DFT results

Formula & Symmetry & Functional & Magnetic moment [μB per atom] \\
\hline
Ni2 O5 Y2 & P21 & r²SCAN+U & 0.00 \\